First-principles data

- the gas-phase dissociative electron attachment e⁻ + SeCl(NCO) → Se(NCO) + Cl⁻: B2GP-PLYP-D3(BJ)//ωB97X-D3(BJ) (remark: not checked against measurements) 0 K thermochemical threshold energy -1.10 eV
- the gas-phase dissociative ionization e⁻ + Mo(OH)4 → Mo(OH)3 + OH⁺ + 2 e⁻: CCSD(T)//ωB97X-D3(BJ) (remark: not checked against measurements) 0 K thermochemical threshold energy 16.50 eV
- e + CH₂NH₂ → CH₂ + NH₂+ + 2e (dissociative ionization, gas phase), parent molecule: aminomethyl radical: r²SCAN-D4//ωB97X-D3(BJ) (remark: not checked against measurements) 0 K thermochemical threshold energy 15.23 eV
- gas-phase ion-pair dissociation e⁻ + CF₃COF → CF₃CO⁺ + F⁻ + e⁻, parent molecule: trifluoroacetyl fluoride: CCSD(T)//ωB97X-D3(BJ) (remark: not checked against measurements) 0 K thermochemical threshold energy 10.26 eV
- reaction WO₂F₂(g) + e⁻ → WOF₂⁻(g) + O(g): PBE0-D3(BJ)//ωB97X-D3(BJ) (remark: not checked against measurements) 0 K thermochemical threshold energy 5.52 eV
- the gas-phase dissociative electron attachment e⁻ + TiI → Ti + I⁻: CCSD(T)//ωB97X-D3(BJ) (remark: not checked against measurements; a ground state's spin is unsure) 0 K thermochemical threshold energy -0.18 eV
- the gas-phase ion-pair formation e⁻ + InFBr → InF⁺ + Br⁻ + e⁻: B2GP-PLYP-D3(BJ)//ωB97X-D3(BJ) (remark: not checked against measurements) 0 K thermochemical threshold energy 8.04 eV
- dissociative attachment process e + C₂Cl₄ → CCl₂ + CCl₂⁻ in the gas phase, parent molecule: tetrachloroethylene: ωB97M-V//ωB97X-D3(BJ) (remark: not checked against measurements) 0 K thermochemical threshold energy 3.31 eV
- the gas-phase dissociative ionization e⁻ + MoF4(OH) → MoF4⁺ + OH + 2 e⁻: CCSD(T)//ωB97X-D3(BJ) (remark: not checked against measurements; some of this molecule's thresholds have a large triples correction) 0 K thermochemical threshold energy 12.94 eV
- the gas-phase dissociative ionization e⁻ + Ir(Me-amd)(C2H4) → Ir(Me-amd) + C2H4⁺ + 2 e⁻, Me-amd: N,N'-dimethylacetamidinato: r²SCAN-D4//ωB97X-D3(BJ) (remark: not checked against measurements) 0 K thermochemical threshold energy 12.93 eV
- gas-phase dissociative attachment (e + W(CO)₃(NH₃) → NH₃ + W(CO)₃⁻): PBE0-D3(BJ)//ωB97X-D3(BJ) (remark: not checked against measurements) 0 K thermochemical threshold energy -0.21 eV
- gas-phase ion-pair formation e⁻ + n-C5H12 → nBu⁺ (rearranged) + CH3⁻ + e⁻, parent molecule: pentane: B2GP-PLYP-D3(BJ)//ωB97X-D3(BJ) (remark: not checked against measurements) 0 K thermochemical threshold energy 10.76 eV
- gas-phase ion-pair formation e⁻ + AlMe2(OSiH3) → AlMe2⁺ + SiH3O⁻ + e⁻: CCSD(T)//ωB97X-D3(BJ) (remark: not checked against measurements) 0 K thermochemical threshold energy 8.91 eV
- gas-phase ion-pair dissociation e⁻ + SiFI → SiI⁺ + F⁻ + e⁻: B2GP-PLYP-D3(BJ)//ωB97X-D3(BJ) (remark: not checked against measurements) 0 K thermochemical threshold energy 9.88 eV
- gas-phase dissociative electron attachment e⁻ + In(allyl)Me2 → InMe2 + allyl⁻: PBE0-D3(BJ)//ωB97X-D3(BJ) (remark: not checked against measurements) 0 K thermochemical threshold energy 1.55 eV
- the gas-phase dissociative electron attachment e⁻ + MoMe(CO) → MoMe⁻ + CO: ωB97M-V//ωB97X-D3(BJ) (remark: not checked against measurements) 0 K thermochemical threshold energy 0.34 eV
- gas-phase dissociative ionization e⁻ + BMe2(SMe) → BMe2 + SMe⁺ + 2 e⁻: PBE0-D3(BJ)//ωB97X-D3(BJ) (remark: not checked against measurements) 0 K thermochemical threshold energy 13.57 eV
- gas-phase dissociative attachment (e + Pt(CO)₂(OH₂) → H₂O + Pt(CO)₂⁻): PBE0-D3(BJ)//ωB97X-D3(BJ) (remark: not checked against measurements) 0 K thermochemical threshold energy -0.93 eV
- the gas-phase dissociative ionization e⁻ + TiCp(NH2) → TiCp + NH2⁺ + 2 e⁻: B2GP-PLYP-D3(BJ)//ωB97X-D3(BJ) (remark: not checked against measurements; a ground state's spin is unsure) 0 K thermochemical threshold energy 15.33 eV
- gas-phase dissociative electron attachment e⁻ + Mo(OMe) → Mo + OCH3⁻: PBE0-D3(BJ)//ωB97X-D3(BJ) (remark: not checked against measurements) 0 K thermochemical threshold energy 1.50 eV
- gas-phase electron-impact dissociative ionization Mo(OH)₃ + e⁻ → OH⁺ + Mo(OH)₂ + 2e⁻: B2GP-PLYP-D3(BJ)//ωB97X-D3(BJ) (remark: not checked against measurements) 0 K thermochemical threshold energy 17.40 eV
- gas-phase ion-pair dissociation e⁻ + PHCl₂ → PHCl⁺ + Cl⁻ + e⁻: B2GP-PLYP-D3(BJ)//ωB97X-D3(BJ) (remark: not checked against measurements) 0 K thermochemical threshold energy 8.79 eV
- H⁺ fragment ion production via e⁻ + RhH(PF₃)₄ → Rh(PF₃)₄ + H⁺ + 2e⁻ in the gas phase: ωB97M-V//ωB97X-D3(BJ) (remark: not checked against measurements) 0 K thermochemical threshold energy 16.70 eV
- dissociative electron attachment to gas-phase AuF producing Au⁻ and F: ωB97M-V//ωB97X-D3(BJ) (remark: not checked against measurements; unsure, as CCSD(T) disagrees) 0 K thermochemical threshold energy 1.20 eV